Relaxed structures from a DFT study of a Ga dangling bond (backed by three N) near the interface of SiO2 on the polar faces of GaN

They can include metastable forms and reference structures, such as a clean host or a free molecule. Learned potentials proposed many of the starting structures, and made any amorphous part.

A reaction's end (Ga79H8N75O74Si33), relaxed in HSE06:
269
Lattice="11.4786 0 0 -0.4415 11.4701 0 0.483 -0.349 25.1699" pbc="T T T"
N 2.332 8.879 0.441
N 8.486 7.235 0.515
N 4.626 11.15 0.611
N 9.414 4.214 0.704
N 6.279 4.911 0.745
N 3.256 5.763 0.719
N 0.149 6.508 0.729
N 5.441 8.047 0.694
N 10.741 9.595 0.83
N 1.922 0.49 0.855
N 10.346 1.219 0.91
N 7.232 1.957 0.901
N 1.044 3.499 0.855
N 7.752 10.388 0.855
N 4.148 2.752 0.968
Ga 4.104 9.383 1.22
Ga 8.046 5.462 1.269
Ga 1.913 7.092 1.267
Ga 10.286 7.767 1.259
Ga 7.23 8.581 1.33
Ga 1.06 10.118 1.322
Ga 6.791 0.147 1.393
Ga 3.752 0.915 1.357
Ga 9.012 2.463 1.442
Ga 2.799 4.024 1.436
Ga 11.155 4.767 1.371
Ga 5.032 6.234 1.37
Ga 0.595 1.734 1.502
Ga 5.917 3.217 1.527
Ga 9.488 10.921 1.498
N 1.938 7.077 3.245
N 10.29 7.807 3.246
N 4.133 9.348 3.217
N 3.719 0.92 3.332
N 11.185 4.752 3.326
N 8.102 5.524 3.257
N 5.031 6.286 3.309
N 7.233 8.567 3.281
N 1.06 10.1 3.281
N 6.797 0.152 3.351
N 0.622 1.708 3.419
N 8.995 2.467 3.39
N 5.916 3.22 3.438
N 2.808 4.008 3.368
N 9.459 10.878 3.418
Ga 3.259 5.804 3.939
Ga 0.16 6.554 3.899
Ga 8.547 7.289 3.938
Ga 5.457 8.08 3.918
Ga 2.39 8.846 3.923
Ga 10.78 9.572 3.95
Ga 1.951 0.408 3.962
Ga 10.33 1.2 4.029
Ga 7.239 1.931 4.016
Ga 4.131 2.711 3.993
Ga 1.041 3.503 3.997
Ga 9.414 4.266 3.971
Ga 6.36 5.027 3.979
Ga 7.681 10.345 3.976
Ga 4.588 11.108 3.956
N 1.943 0.41 5.912
N 4.139 2.723 5.937
N 1.048 3.491 5.927
N 9.418 4.262 5.923
N 6.36 5.029 5.925
N 3.283 5.797 5.881
N 0.175 6.553 5.868
N 8.554 7.298 5.9
N 5.482 8.078 5.887
N 2.402 8.854 5.88
N 10.791 9.588 5.901
N 7.694 10.349 5.93
N 4.602 11.114 5.915
N 10.339 1.19 5.971
N 7.238 1.942 5.953
Ga 3.707 0.922 6.529
Ga 2.812 4.025 6.528
Ga 11.195 4.765 6.519
Ga 1.956 7.066 6.491
Ga 10.318 7.819 6.532
Ga 6.813 0.153 6.563
Ga 0.641 1.699 6.569
Ga 9.003 2.468 6.567
Ga 5.919 3.241 6.551
Ga 8.107 5.532 6.597
Ga 5.041 6.3 6.559
Ga 7.243 8.573 6.569
Ga 4.166 9.335 6.558
Ga 1.066 10.104 6.558
Ga 9.468 10.856 6.565
N 1.983 7.069 8.418
N 6.832 0.158 8.513
N 3.711 0.93 8.468
N 0.669 1.7 8.526
N 9.005 2.454 8.506
N 5.92 3.248 8.498
N 2.801 4.044 8.459
N 11.191 4.753 8.458
N 5.059 6.298 8.52
N 10.314 7.826 8.483
N 7.261 8.581 8.534
N 4.19 9.333 8.528
N 1.074 10.105 8.524
N 9.496 10.854 8.52
N 8.097 5.524 8.566
Ga 4.118 2.751 9.033
Ga 0.211 6.554 8.991
Ga 10.36 1.191 9.11
Ga 7.23 1.959 9.138
Ga 1.055 3.518 9.125
Ga 9.438 4.233 9.14
Ga 3.283 5.805 9.145
Ga 2.397 8.819 9.12
Ga 4.608 11.157 9.086
Ga 1.983 0.407 9.181
Ga 6.323 5.006 9.236
Ga 8.57 7.306 9.199
Ga 5.524 8.049 9.197
Ga 10.804 9.572 9.198
Ga 7.734 10.364 9.178
N 4.059 2.785 10.917
N 0.272 6.565 10.86
N 10.402 1.203 11.031
N 4.595 11.181 11.043
N 7.197 1.959 11.088
N 1.013 3.549 11.103
N 9.428 4.203 11.086
N 3.304 5.816 11.062
N 2.451 8.823 11.071
N 7.798 10.391 11.122
N 2.021 0.407 11.185
N 8.567 7.289 11.183
N 5.547 8.075 11.222
N 10.847 9.509 11.207
N 6.272 4.976 11.254
Ga 4.205 9.382 11.45
Ga 0.67 1.736 11.621
Ga 11.171 4.885 11.583
Ga 6.842 0.163 11.706
Ga 3.809 1.06 11.685
Ga 9.002 2.405 11.708
Ga 5.785 3.129 11.704
Ga 2.81 4.059 11.733
Ga 10.405 7.64 11.652
Ga 8.081 5.461 11.759
Ga 1.96 7.029 11.754
Ga 1.151 10.048 11.848
Ga 9.587 10.894 11.752
Ga 7.324 8.644 11.896
Ga 4.966 6.301 11.954
O 10.681 6.034 13.072
O 4.892 2.029 13.176
H 2.792 3.979 13.265
H 1.739 6.912 13.262
O 8.814 1.877 13.438
O 6.018 11.104 13.372
O 10.564 -0.129 13.475
O 1.085 1.553 13.531
O 8.225 5.285 13.549
O 1.383 9.708 13.615
O 7.427 8.922 13.705
H 0.514 0.797 13.819
O 4.723 6.39 13.78
H 1.095 2.236 14.238
Si 9.639 5.562 14.238
Si 9.549 0.789 14.366
Si 6.88 10.263 14.439
Si 4.936 2.37 14.784
O 6.041 3.571 14.877
Si 2.252 9.449 14.931
O 10.16 4.218 14.959
O 3.064 8.047 14.965
O 3.347 10.65 14.993
O 8.078 11.208 15.026
Si 3.852 6.642 15.115
O 3.487 2.875 15.314
O 2.746 5.429 15.306
O 9.607 6.778 15.304
O 10.442 1.612 15.467
O 0.952 3.312 15.607
O 5.372 1.116 15.694
O 5.836 10.046 15.669
Si 10.819 3.121 15.929
Si 2.444 3.96 15.906
O 7.322 5.792 16.017
Si 4.58 11.02 15.974
Si 6.744 4.265 16.162
O 1.356 9.52 16.26
Si 8.47 6.888 16.434
O 4.715 6.71 16.528
O 7.883 3.265 16.709
O 8.106 8.456 16.659
O 10.37 9.872 16.888
O 5.58 4.378 17.287
O 10.32 3.291 17.473
O 2.487 4.054 17.492
Si 0.373 9.577 17.507
Si 8.895 9.602 17.505
O 4.13 10.804 17.506
O 7.947 10.89 17.721
Si 5.21 5.864 17.842
O 9.049 6.412 17.866
Si 8.784 3.152 18.057
O 0.435 8.161 18.311
O 0.825 10.784 18.509
O 6.537 6.349 18.69
O 8.524 1.762 18.816
Si 2.651 4.814 18.896
O 3.991 5.729 18.885
Si 4.791 -0.185 19.031
Si 7.913 0.279 19.017
O 9.26 9.147 19.021
O 8.327 4.308 19.103
Si 8.079 5.915 19.066
O 6.326 0.281 19.178
O 1.381 5.777 19.16
O 3.901 1.147 19.278
Si 0.929 7.274 19.576
O 2.782 3.613 19.946
O 3.947 10.038 20.007
Si 1.115 -0.187 20.053
O 2.229 7.989 20.211
O 1.584 1.339 20.328
Si 3.048 2.069 20.305
Si 9.344 10.07 20.356
O 8.064 11.048 20.359
O 8.552 6.577 20.453
O 10.608 11.067 20.452
O 11.182 7.109 20.641
Si 2.804 9.327 20.92
O 1.576 10.371 21.026
Si 9.72 7.336 21.285
O 9.42 8.919 21.469
O 3.925 2.187 21.655
O 5.357 0.066 22.342
O 3.223 8.9 22.433
Si 4.832 1.505 22.792
O 9.638 6.753 22.814
O 5.73 8.99 23.417
O 6.047 2.279 23.54
O 4.956 4.525 23.494
O 11.083 4.626 23.544
O 1.131 7.673 23.542
O 9.823 2.257 23.62
O 8.389 4.427 23.644
O 2.361 5.073 23.567
O 1.149 1.196 23.743
O 6.988 6.59 23.665
O 7.815 -0.227 23.816
O 4.293 6.948 23.819
Si 2.317 8.711 23.784
O 8.33 8.658 23.849
Ga 5.627 10.733 23.781
O 9.933 10.671 23.835
Ga 0.794 5.917 23.939
O 1.709 10.225 23.872
O 3.721 1.074 23.958
Ga 6.627 4.029 23.961
Si 8.54 7.073 23.952
Ga 10.883 0.911 24.107
Si 9.822 3.793 24.051
Si 3.809 5.415 24.095
Si 5.756 7.591 24.097
Si 2.348 0.301 24.27
Si 8.47 10.191 24.258
H 7.692 1.571 25.047
H 1.534 3.095 25.004
H 11.168 9.365 24.985
H 4.709 2.416 25.124

A reaction's end (Ga79H8N75O74Si33), relaxed in HSE06:
269
Lattice="11.4786 0 0 -0.4415 11.4701 0 0.483 -0.349 25.1699" pbc="T T T"
N 2.312 8.862 0.439
N 8.466 7.22 0.51
N 4.604 11.127 0.609
N 9.389 4.197 0.7
N 6.258 4.892 0.747
N 3.236 5.745 0.713
N 0.128 6.491 0.719
N 5.421 8.024 0.689
N 10.715 9.575 0.825
N 7.726 10.366 0.848
N 1.895 0.47 0.855
N 10.319 1.203 0.908
N 7.205 1.937 0.901
N 1.019 3.481 0.851
N 4.121 2.733 0.969
Ga 4.083 9.361 1.216
Ga 8.022 5.446 1.265
Ga 1.891 7.072 1.261
Ga 10.262 7.747 1.252
Ga 7.206 8.561 1.328
Ga 1.034 10.098 1.316
Ga 6.767 0.127 1.392
Ga 3.727 0.894 1.351
Ga 8.983 2.446 1.438
Ga 2.773 4.007 1.432
Ga 11.13 4.75 1.363
Ga 5.008 6.215 1.371
Ga 0.57 1.716 1.499
Ga 5.89 3.197 1.528
Ga 9.461 10.901 1.49
N 1.907 7.05 3.241
N 10.255 7.781 3.238
N 4.102 9.324 3.211
N 6.763 0.129 3.348
N 3.688 0.896 3.328
N 11.151 4.73 3.318
N 8.067 5.502 3.255
N 4.997 6.264 3.312
N 7.198 8.545 3.28
N 1.027 10.073 3.275
N 0.588 1.686 3.416
N 8.957 2.445 3.386
N 5.88 3.197 3.44
N 2.776 3.985 3.364
N 9.421 10.853 3.41
Ga 3.227 5.776 3.941
Ga 0.126 6.531 3.892
Ga 8.512 7.266 3.934
Ga 5.423 8.058 3.92
Ga 2.36 8.82 3.915
Ga 10.742 9.547 3.937
Ga 1.919 0.382 3.951
Ga 10.291 1.175 4.016
Ga 7.201 1.906 4.018
Ga 4.095 2.686 3.994
Ga 1.009 3.483 3.989
Ga 9.379 4.243 3.963
Ga 6.325 5.003 3.98
Ga 7.644 10.323 3.977
Ga 4.555 11.084 3.952
N 1.903 0.376 5.898
N 4.094 2.693 5.941
N 1.01 3.468 5.92
N 9.374 4.236 5.914
N 6.316 5 5.927
N 3.244 5.762 5.888
N 0.131 6.526 5.862
N 8.508 7.272 5.897
N 5.438 8.054 5.892
N 2.368 8.822 5.87
N 10.739 9.556 5.885
N 7.645 10.326 5.933
N 4.56 11.085 5.91
N 10.289 1.161 5.955
N 7.189 1.913 5.956
Ga 3.665 0.887 6.525
Ga 0.595 1.668 6.536
Ga 2.769 3.99 6.541
Ga 11.15 4.735 6.51
Ga 1.913 7.036 6.478
Ga 10.272 7.79 6.525
Ga 1.018 10.064 6.53
Ga 6.76 0.126 6.58
Ga 8.957 2.441 6.557
Ga 5.873 3.213 6.557
Ga 8.064 5.505 6.593
Ga 5.002 6.276 6.558
Ga 7.199 8.549 6.572
Ga 4.123 9.315 6.567
Ga 9.423 10.828 6.558
N 11.138 4.717 8.45
N 1.934 7.033 8.405
N 6.762 0.13 8.538
N 3.656 0.888 8.461
N 0.613 1.663 8.476
N 8.952 2.428 8.491
N 5.863 3.216 8.509
N 2.75 4.001 8.494
N 5.016 6.277 8.525
N 10.26 7.785 8.476
N 7.211 8.556 8.538
N 4.138 9.317 8.546
N 1.012 10.044 8.477
N 9.445 10.822 8.512
N 8.042 5.496 8.559
Ga 4.075 2.684 9.042
Ga 0.162 6.517 8.978
Ga 1.905 0.35 9.127
Ga 10.316 1.167 9.086
Ga 7.188 1.933 9.146
Ga 0.971 3.453 9.106
Ga 9.38 4.205 9.133
Ga 3.24 5.791 9.114
Ga 2.34 8.787 9.104
Ga 6.277 4.975 9.242
Ga 8.515 7.275 9.199
Ga 5.474 8.035 9.206
Ga 10.751 9.532 9.187
Ga 7.682 10.344 9.182
Ga 4.535 11.142 9.154
N 0.23 6.519 10.847
N 4.005 2.711 10.949
N 1.908 0.278 11.045
N 10.359 1.196 10.987
N 2.387 8.759 11.047
N 7.165 1.944 11.089
N 0.937 3.471 11.118
N 9.375 4.186 11.075
N 3.265 5.78 11.065
N 7.743 10.382 11.123
N 4.487 11.184 11.146
N 8.506 7.259 11.184
N 5.489 8.064 11.233
N 10.783 9.454 11.204
N 6.227 4.944 11.258
Ga 2.73 4.005 11.428
Ga 4.119 9.36 11.462
Ga 11.115 4.843 11.571
Ga 10.349 7.592 11.642
Ga 6.773 0.16 11.718
Ga 0.642 1.575 11.737
Ga 8.978 2.38 11.7
Ga 5.751 3.092 11.738
Ga 1.899 7.001 11.746
Ga 9.556 10.892 11.716
Ga 3.564 1.045 11.83
Ga 8.037 5.432 11.779
Ga 1.089 10.002 11.826
Ga 7.282 8.638 11.897
Ga 4.951 6.281 11.951
O 2.069 1.765 13.09
O 10.663 6.02 13.051
O 4.965 2.164 13.232
O 10.784 0.037 13.31
H 2.641 3.762 13.348
H 2.738 4.527 13.336
H 1.737 6.848 13.265
O 6.596 -0.182 13.452
O 8.941 1.934 13.456
O 8.224 5.288 13.57
O 1.535 9.749 13.576
O 7.398 8.966 13.694
O 4.724 6.331 13.779
H 1.992 1.565 14.028
Si 9.647 5.558 14.247
Si 9.761 0.838 14.307
Si 7.005 10.357 14.442
Si 5.011 2.474 14.83
O 6.098 3.678 14.943
O 3.18 8.099 14.935
Si 2.361 9.499 14.919
O 8.34 11.171 14.935
O 10.198 4.234 14.971
O 3.463 10.696 15.006
Si 3.915 6.675 15.137
O 3.54 2.977 15.32
O 2.775 5.5 15.348
O 9.653 6.803 15.285
O 10.615 1.642 15.441
O 5.412 1.214 15.745
O 1.018 3.449 15.726
O 5.992 10.193 15.712
Si 10.911 3.157 15.936
Si 2.504 4.033 15.985
Si 4.683 11.102 15.995
O 7.392 5.853 16.064
Si 6.816 4.33 16.228
O 1.451 9.545 16.241
Si 8.553 6.946 16.447
O 4.782 6.746 16.545
O 7.941 3.305 16.742
O 8.2 8.518 16.655
O 10.47 9.912 16.888
O 5.667 4.443 17.368
O 10.38 3.301 17.478
Si 0.473 9.606 17.497
Si 8.992 9.662 17.503
O 4.209 10.854 17.518
O 2.667 4.12 17.558
O 8.061 10.964 17.72
Si 5.293 5.938 17.884
O 9.143 6.48 17.878
Si 8.857 3.195 18.078
O 0.517 8.189 18.303
O 0.932 10.807 18.505
O 6.628 6.441 18.703
O 8.585 1.819 18.86
Si 4.871 -0.144 19.047
Si 8 0.324 19.029
Si 2.766 4.888 18.959
O 4.087 5.832 18.95
O 9.341 9.192 19.019
O 8.409 4.373 19.108
Si 8.165 5.979 19.071
O 6.412 0.303 19.187
O 1.473 5.826 19.195
O 3.994 1.196 19.302
Si 0.995 7.321 19.589
Si 1.196 -0.131 20.035
O 2.893 3.681 20.002
O 4.022 10.076 20.019
O 2.275 8.065 20.228
O 1.64 1.409 20.271
Si 3.114 2.117 20.31
Si 9.429 10.108 20.358
O 8.148 11.084 20.367
O 10.693 11.106 20.435
O 8.62 6.633 20.465
O 11.246 7.145 20.65
Si 2.866 9.392 20.939
O 1.668 10.471 21.039
Si 9.787 7.377 21.303
O 9.507 8.963 21.479
O 3.936 2.194 21.694
O 5.364 0.059 22.345
O 3.243 8.942 22.459
Si 4.831 1.486 22.817
O 9.67 6.771 22.825
O 5.734 8.97 23.415
O 4.949 4.513 23.488
O 11.07 4.606 23.543
O 1.147 7.646 23.515
O 9.802 2.244 23.615
O 6.034 2.261 23.582
O 8.377 4.423 23.637
O 2.35 5.048 23.561
O 1.132 1.185 23.743
O 6.985 6.577 23.655
O 7.799 -0.238 23.816
O 4.281 6.932 23.809
O 8.323 8.647 23.832
Si 2.308 8.703 23.783
Ga 5.614 10.71 23.785
O 9.917 10.661 23.839
Ga 0.784 5.899 23.93
Si 8.537 7.063 23.942
O 1.659 10.2 23.881
O 3.709 1.029 23.964
Si 9.805 3.78 24.047
Ga 6.617 4.019 23.966
Ga 10.865 0.901 24.105
Si 3.796 5.398 24.087
Si 5.747 7.57 24.09
Si 2.322 0.277 24.269
Si 8.453 10.177 24.253
H 7.658 1.552 25.047
H 1.51 3.075 24.999
H 11.144 9.349 24.981
H 4.694 2.402 25.125
